Relaxed structures from a DFT study of the aqueous cleavage of the Si-O bond of Si(OH)3-OGa(OH)2(H2O) (a cluster model of a silicate of Ga) by HF; 3 further explicit waters

They can include metastable forms and fragments. Learned potentials proposed many of the starting structures.

The products' complex (1 F, 1 Ga, 14 H, 10 O and 1 Si atoms, singlet), relaxed in B3LYP-D4 in a continuum of water:
27
pbc="F F F"
O -0.876 -0.242 1.443
Ga -1.704 -0.512 -0.22
O -2.374 1.493 -0.108
O -3.435 -1.125 -0.439
O -0.578 -0.148 -1.682
Si 2.389 0.668 0.218
O 3.548 -0.194 0.973
O 1.204 1.211 1.18
O 1.875 -0.266 -0.995
F 3.08 2.006 -0.365
O -1.113 -2.519 -0.216
O -0.416 3.236 0.277
O 1.485 -2.949 -0.482
H -0.645 -1.083 1.864
H -2.873 1.779 -0.889
H -0.607 3.887 0.97
H 1.91 -3.198 0.353
H 3.992 0.176 1.751
H 0.385 0.604 1.337
H 0.895 -0.183 -1.308
H 0.258 2.629 0.664
H -4.072 -0.397 -0.441
H -0.131 -2.707 -0.306
H -1.657 2.183 0.032
H -0.764 0.727 -2.054
H -1.557 -3.049 -0.897
H 1.783 -2.027 -0.66

The reactants' complex (1 F, 1 Ga, 14 H, 10 O and 1 Si atoms, singlet), relaxed in B3LYP-D4 in a continuum of water:
27
pbc="F F F"
O 0.973 -2.33 -0.434
Ga 0.263 -0.473 -1.156
O -0.518 1.284 -1.867
O 1.207 -0.675 -2.76
O -0.824 -0.307 0.367
Si -0.778 -0.622 1.931
O -2.237 -1.058 2.562
O -0.211 0.618 2.832
O 0.169 -1.98 2.09
F 1.273 2.201 1.456
O -1.371 -1.56 -1.996
O 1.842 0.463 -0.237
O -0.553 3.2 -0.083
H 0.828 -2.379 0.546
H -0.04 1.624 -2.64
H 1.462 -1.596 -2.91
H 1.926 -2.449 -0.576
H -2.883 -0.356 2.728
H 0.388 1.264 2.356
H 0.494 -2.256 2.96
H 1.641 1.202 0.442
H -2.219 -1.344 -1.575
H -0.556 2.036 -1.191
H -1.393 3.213 0.4
H 2.486 0.816 -0.87
H -1.498 -1.412 -2.948
H 0.128 2.876 0.573
